Compound & Space group & Case & Method & Remark & Result \\
\hline
monoclinic Zr2TaCo3 & Cm & - & LDA & doubtful: it includes the strain energy of another functional's geometry & energy of formation -0.20 eV/atom \\
InTe & - & sheet, +1% biaxial strain in its plane & LDA & - & calculated smallest direct gap 1.520 eV \\